Calculated properties

crystal, symmetry, system, theory, remark, result, experimental value
NbSn₄S₈Se₂, P-3m1, "Bi_Se, site fraction 1/6", LDA, "doubtful: the cells may differ in a second way, such as a distortion that only some of them made, so their differences needn't come from the stated change", electronic DOS in a window of about ±0.4 eV centered on the Fermi energy 0.208 states/eV per atom, -
MgVO₃, Cmcm, "Si_Mg, site fraction 1/6", HSE06, doubtful, calculated widest DOS gap near the Fermi level EF 1.192 eV, -
Ca₃Pd₂As₄, C2/m, -, LDA, -, electronic DOS in a window of about ±0.2 eV centered on the Fermi energy 0.329 states/eV per atom, -
YbPdPb, P-62m, -, r2SCAN, -, a 7.897 Å; cell length c 3.779 Å; density 11.88 g/cm^3; avg. NN distance rNN 2.940 Å; minimum atomic pair distance r_min 2.859 Å, -
WSn₃S₅Se₃, Cm, "neutral Wᵢ, 24-site supercell, all Δμ = 0 relative to the elemental phases", r2SCAN+SOC, doubtful: it includes the strain energy of another functional's geometry, formation enthalpy -0.22 eV, -
Al11RhO18, P1, middle pair, HSE06, -, shortest Rh···Rh pair distance d_min 3.851 Å, -
SnPtO₄, I4₁md, "F_O (next to 1 Pt and 2 Sn), site fraction 1/16", HSE06, doubtful: two programs disagree under PBEsol, calculated HOMO-LUMO gap 1.767 eV; total magnetic moment per cell 1 Bohr magnetons; highest spin moment of any atom 0.567 Bohr magnetons, -
Na2MoO4, Fddd, "neutral O interstitial, 28-atom cell", TASK, -, calculated widest DOS gap near the Fermi level EF 4.085 eV; calculated HOMO-LUMO gap 4.085 eV, "undoped Na2MoO4 (Fd-3m): optical gap 4.57 eV (absorption edge from [F(R)hv]^2 plot, UV-Vis diffuse reflectance)"
Cu₂C₃S₃, P-1, "Ag_Cu (site 3 of 3), site fraction 1/8", r2SCAN, "doubtful: the average over energy may be far from the value at the Fermi level itself, and can even change the other way", electronic DOS in a window of about ±0.4 eV centered on the Fermi energy 0.192 states/eV per atom, -
Pt₂Ni (001), I4/mmm, film 16.5 angstroms in thickness, PET-OMat-S (machine-learned potential), -, specific surface energy 1.82 J/m^2, -
In₂F₃, C2/m, -, EV93, -, conduction-band effective mass 0.68 mₑ, -
Sc₄AsS₃, I4/mmm, -, PET-OMAD-S (machine-learned potential), -, compression modulus 103 GPa, -
In₂ZrTe₃ (010), C2/m, film 12.8 angstroms in thickness, HSEsol, -, E_vac − E_VBM 4.73 eV, -
Ta₄AlSi (100), I422, film 6.2 angstroms in thickness, HSE12s, -, calculated electronic band gap 0.00 eV, -
ScZrSi (100), P4/nmm, film 8.0 angstroms in thickness, HSE06, doubtful: it includes the strain energy of another functional's geometry, specific surface energy 1.65 J/m^2, -
Ag₂CuPS₄, Aem2, -, HSE06, -, volume 20.3 Å3/atom, -
L12 Fe3Ga, Pm-3m, -, WC, -, magnetization M 1.73 Bohr magnetons per atom, -
CdGeO₃ (001), C2/c, film 5.3 angstroms in thickness, LDA, doubtful: it includes the strain energy of another functional's geometry, specific surface energy 0.96 J/m^2, -
CaMgP₂Se₆, R3, -, vdW-DF-cx, -, directional harmonic mean hole mass ⟨1/mh*⟩⁻¹ 1.159 mₑ, -
RbHS (11-20), R3m, film 12.9 angstroms in thickness, PBEsol, doubtful: this method may have relaxed the cell to another structure than the given one, E_vac − E_VBM 4.66 eV, -
KLuO2, P63/mmc, "(11-20) surface, 5.0 Å film", r2SCAN, -, specific surface energy 1.36 J/m^2, -
KCl₂ (010), C2/m, film 4.3 angstroms in thickness, TPSS, doubtful: it includes the strain energy of another functional's geometry, specific surface energy 0.20 J/m^2, -
Ti₃Co₂Al₃, P-62m, "neutral V_Ti, 24-site supercell, all Δμ = 0 relative to the elemental phases", vdW-DF2, doubtful: it includes the strain energy of another functional's geometry, formation enthalpy 2.32 eV, -
K₂Hf₂Br₅Cl, Amm2, -, r2SCAN, doubtful: the cell and its end members may not have kept one structure, mixing energy relative to KHfCl₃ and KHfBr₃ in the P63/mmc structure -0.140 meV atom⁻¹, -